Computed values

Formula; Symmetry; System; Theory; Remark; Result; lab value
Co3Pd; Imm2; -3% uniaxial strain along [100], other dimensions held; MEAM (force field); -; "energy relative to the unstrained cell 14.65 meV/atom; uniaxial stress, positive in tension -13.25 GPa"; -
ordered HgSe₀.₈Te₀.₂; I4̄m2; -; PET-OMAD-S (machine-learned potential); -; energy of formation -0.18 eV/atom; -
IrRb₂F₆; P3̄m1; -; DFT (PBE); -; "lattice constant a 6.086 Å; lattice constant c 4.971 Å; density 4.968 g/cm³; mean distance to the nearest neighbour 2.211 Å"; a = 5.97, c = 4.79 Å (hexagonal, X-ray powder diffraction)
SnGe; P63mc; at 0.5 GPa; DFT (PBEsol); -; volume 28.2 Å³/atom; -
3C-SiC; F-43m; -1% uniaxial strain along [001]; non-SCC DFTB (tight binding); -; "energy relative to the unstrained cell 1.167 meV/atom; uniaxial stress, positive in tension -3.546 GPa"; -
bcc Fe; Im-3m; -1.5% biaxial strain in the (001) plane; DFT (PBE); -; "density 8.309 g/cm³; mean distance to the nearest neighbour 2.439 Å; shortest distance from Fe to its first shell of neighbours 2.439 Å; longest distance from Fe to its first shell of neighbours 2.439 Å; strain normal to the (001) plane 1.646 %"; unstrained Fe (Im-3m): density 7.8 g/cm³ (99.98% pure)
VTa₃Se₁₀; Pm; -; PET-MAD-S 1.6 (machine-learned potential); -; volume 27.2 Å³/atom; -
Al₄Ni₃; C2/m; +1% uniaxial strain along [001]; PW91; -; density of states within about 0.2 eV of the Fermi level 0.500 states/eV per atom; -
AuScGe; P6₃mc; -; DFT (PBE); doubtful; density of states within about 0.2 eV of the Fermi level 0.178 states/eV per atom; -
WY₂N₂O₂; P6̄m2; at 2.5 GPa; MACE-MPA-0 (machine-learned potential); -; volume 14.3 Å³/atom; -
AgKBr₂; P3̄m1; -0.75% biaxial strain in the (0001) plane; DFT (PBEsol); -; "lattice constant a 4.204 Å; lattice constant c 7.281 Å; density 4.572 g/cm³; mean distance to the nearest neighbour 2.954 Å; shortest distance from K to its first shell of neighbours 3.223 Å; longest distance from K to its first shell of neighbours 3.640 Å"; -
TiS2; P-3m1; -; optB88-vdW; without LO-TO splitting; top optical phonon 358 cm-1; -